First-principles data

The reaction Hf(NEtMe)4 → HfC12H32N4(H)* (in which the surface's O-H bond parts, with what it took from the surface in brackets; Hf(NEtMe)4 = tetrakis(ethylmethylamido)hafnium) on amorphous HfO2 with 6.7×10¹⁴ OH/cm² (cell footprint 1.19 nm², gas pressure set to 10 Pa) was studied in transition-state theory on ωB97M-V//r²SCAN+rVV10 (remark: r2SCAN+rVV10 missed its lab check on sticking probabilities; crowded by its periodic images; includes a rearrangement of the surface; one patch of a glass that a learned potential made; with estimated vibrations), where its log10 of the rate constant of the reaction from the adsorbed state in s⁻¹ (250 °C) equals 6.1.
Within transition-state theory on rev-vdW-DF2//r²SCAN+rVV10, the reaction [C4H9S]* + MoO2Cl2 → Cl* + [C4H9S]MoO2Cl* at a full inhibitor layer of butanethiol (bound by BuSH → C4H9S* + ½ H2; 5.9 per nm²), less one molecule per cell, on bare molybdenum(110) (cell footprint 1.54 nm², gas pressure set to 10 Pa) (remark: not checked against measurements; from a constrained structure, not a true saddle; the adsorbed precursor is ionized, so this holds only at about one per cell; the top may be a constrained point on the way into the layer; the top of the way in, as none of the reaction's own was located; with estimated vibrations) is found to have a log10 of the net rate per site in s⁻¹, ignoring competing reactions (250 °C) of -2.3, a log10 of the net rate per site in s⁻¹, ignoring competing reactions (400 °C) of -1.9 and a log10 of the net rate per site in s⁻¹, ignoring competing reactions (550 °C) of -1.6.
Within transition-state theory on optB88-vdW//r²SCAN+rVV10, the reaction Si-H* + HfCl4 → Si-Cl* + HfHCl3 on Si(110) covered by a monolayer of hydrogen (one atom bound to each uppermost Si) (cell footprint 1.25 nm², gas pressure set to 10 Pa) (remark: r2SCAN+rVV10 missed its lab check on sticking probabilities) is found to have a log10 of the net rate per site in s⁻¹, ignoring competing reactions (150 °C) of -11.6, a log10 of the net rate per site in s⁻¹, ignoring competing reactions (250 °C) of -9.5, a log10 of the net rate per site in s⁻¹, ignoring competing reactions (350 °C) of -8.0 and a log10 of the net rate per site in s⁻¹, ignoring competing reactions (450 °C) of -6.9.
The reaction MoO2Cl2 → MoO2Cl* + Cl* at a full inhibitor layer of aniline (bound by aniline → C6H6N* + ½ H2; 4.0 per nm²), less one molecule per cell, on Ru(0001) with O adatoms occupying 25% of the hcp hollow sites in a (2×2) array (in-plane cell area 1.76 nm²) was studied in rev-vdW-DF2//r²SCAN+rVV10 (remark: not checked against measurements), where its reaction energy (from the separated reactants to the adsorbed products) equals -2.37 eV.
Bis(cyclopentadienyl)ruthenium adsorbed on dried a-SiO2 substrate with strained Si exposed at the surface and free OH at 1.4 groups/nm² (in-plane cell area 1.45 nm²) was studied in r²SCAN+rVV10 (remark: not checked against measurements; one patch of a glass that a learned potential made; the slab has a lower form), where its molecular adsorption energy (negative if bound) equals -0.85 eV.
The reaction Mo(cht)(CO)3 → Mo(cht)(CO)2* + CO* (Mo(cht)(CO)3 = tricarbonyl(cycloheptatriene)molybdenum) at a full inhibitor layer of aniline (bound by aniline → C6H6N* + ½ H2; 2.7 per nm²) on bare tungsten(110) (cell footprint 1.48 nm², gas pressure set to 10 Pa) was studied in transition-state theory on rev-vdW-DF2//r²SCAN+rVV10 (remark: not checked against measurements; from a constrained structure, not a true saddle; with estimated vibrations), where its Arrhenius activation energy of the reaction from the adsorbed state (250 °C) equals 0.01 eV, its log10 of the rate constant of the reaction from the adsorbed state in s⁻¹ (250 °C) equals 9.6, its log10 of the reverse rate constant in s⁻¹ (250 °C) equals 4.2 and its log10 of the forward rate per site in s⁻¹, ignoring the reverse reaction (250 °C) equals 1.1.
An inhibitor layer of 1-hexene (bound by BuCHCH2 → C6H11* + ½ H2) on pristine TiN(100) (grafting density 0.6 molecules/nm², 1.78 nm² simulation cell) was studied in r²SCAN+rVV10 (remark: this layer may not form), where its mean length of the C-Ti bonds to the surface equals 2.43 Å, its mean Bader charge of a molecule's largest adsorbed fragment equals -0.61 e and its change in the cell's dipole moment from the uninhibited surface (positive if its positive end points outward) equals -0.11 e Å.
Within r²SCAN+rVV10, the reaction Ru(tmm)(CO)3 → Ru(CO)3* + tmm* (Ru(tmm)(CO)3 = tricarbonyl(trimethylenemethane)ruthenium) at a full inhibitor layer of 1,2,4-triazole (bound by triazole → C2H2N3* + ½ H2; 5.4 per nm²) on bare copper(111) (in-plane cell area 1.48 nm²) (remark: not checked against measurements; a lower path may exist; from a constrained structure, not a true saddle; the inhibitors move aside, over an unknown barrier) is found to have a transition-state energy (relative to the separated reactants) of 1.91 eV, an activation barrier (from the adsorbed state) of 2.36 eV and a shift of the transition-state energy by the inhibitor (inhibited less uninhibited surface, each at its best site) of 2.44 eV.
Within transition-state theory on optB88-vdW//r²SCAN+rVV10, tetrakis(dimethylamido)hafnium adsorbed on pristine TiC(100) (in-plane cell area 1.21 nm²) (remark: not checked against measurements) is found to have a Arrhenius activation energy of molecular desorption (250 °C) of 2.42 eV, a log10 of the rate constant of molecular desorption in s⁻¹ (150 °C) of -5.1, a log10 of the rate constant of molecular desorption in s⁻¹ (250 °C) of 0.4, a log10 of the rate constant of molecular desorption in s⁻¹ (350 °C) of 4.2 and a log10 of the rate constant of molecular desorption in s⁻¹ (450 °C) of 6.8.
Within rev-vdW-DF2//r²SCAN+rVV10, the reaction Hf(NMe2)4 → C8H23HfN4* + H* (by C-H scission; Hf(NMe2)4 = tetrakis(dimethylamido)hafnium) at a full inhibitor layer of butanethiol (bound by BuSH → C4H9S* + H*; 3.6 per nm²) on clean CoSi2(111) terminated by a Si-Co-Si trilayer (in-plane cell area 1.10 nm²) (remark: not checked against measurements; a product has no bond to the surface, and might desorb) is found to have a reaction energy (from the separated reactants to the adsorbed products) of 0.89 eV.
Within transition-state theory on HSE06-D3(BJ)//r²SCAN+rVV10, the reaction Ru(dmbd)(CO)3 → RuC9H10O3* (in which the surface's Si-N bond parts; Ru(dmbd)(CO)3 = tricarbonyl(2,3-dimethylbutadiene)ruthenium) on amorphous Si3N4 with 4.3 F and 4.3 NH per nm² (1.16 nm² cell, gas at 10 Pa) (remark: r2SCAN+rVV10 missed its lab check on sticking probabilities; its edge-sharing tetrahedra may be unusually reactive; one patch of a glass that a learned potential made; the product can fall back, so it assumes a further step that takes 1 s; the slab has a lower form; with estimated vibrations) is found to have a log10 of the net rate per site in s⁻¹, ignoring competing reactions (150 °C) of -18.3, a log10 of the net rate per site in s⁻¹, ignoring competing reactions (250 °C) of -15.3, a log10 of the net rate per site in s⁻¹, ignoring competing reactions (350 °C) of -13.3 and a log10 of the net rate per site in s⁻¹, ignoring competing reactions (450 °C) of -12.3.
Within r²SCAN+rVV10, bis(cyclopentadienyl)ruthenium adsorbed on amorphous Al2O3 with 7.2 × 10¹⁴ F atoms/cm² (in-plane cell area 1.11 nm²) (remark: not checked against measurements; one patch of a glass that a learned potential made; the slab has a lower form) is found to have a molecular adsorption energy (negative if bound) of -1.03 eV.
Within r²SCAN+rVV10, MoCl5 adsorbed on H/Si0.5Ge0.5(100)-(2×1) (two H per dimer, one on each atom) (in-plane cell area 1.22 nm²) (remark: one random arrangement of the alloy) is found to have a shortest distance from the molecule's Mo to the surface's H of 1.93 Å and an elongation of the molecule's most stretched Mo-Cl bond on adsorption of 5 %.
The reaction MoCl5 → MoCl3* + Cl* + Cl* (in which further bonds part too) on (0001)-oriented wurtzite ZnO with a hydroxyl-terminated surface carrying 5.6 bridged OH groups/nm² (cell footprint 1.08 nm², gas pressure set to 10 Pa) was studied in transition-state theory on rev-vdW-DF2//r²SCAN+rVV10 (remark: this method missed its lab check on sticking probabilities; a lower path may exist; includes a rearrangement of the surface; other bonds change too; the polar slab has an unscreened field), where its log10 of the net rate per site in s⁻¹, ignoring competing reactions (150 °C) equals 4.2, its log10 of the net rate per site in s⁻¹, ignoring competing reactions (250 °C) equals 4.1, its log10 of the net rate per site in s⁻¹, ignoring competing reactions (350 °C) equals 4.1 and its log10 of the net rate per site in s⁻¹, ignoring competing reactions (450 °C) equals 4.1.
Within r²SCAN+rVV10, the reaction Ru(tmm)(CO)3 → Ru(tmm)(CO)2* + CO (Ru(tmm)(CO)3 = tricarbonyl(trimethylenemethane)ruthenium) at a full inhibitor layer of 3-hexyne (bound by hexyne + H* → C6H11*; 2.7 per nm²) on amorphous MoO3, OH coverage 4.1 nm⁻² (native MoOx model) (in-plane cell area 1.46 nm²) (remark: not checked against measurements; an unconfirmed saddle; one patch of a glass that a learned potential made) is found to have a shift of the transition-state energy by the inhibitor (inhibited less uninhibited surface, each at its best site) of 0.62 eV.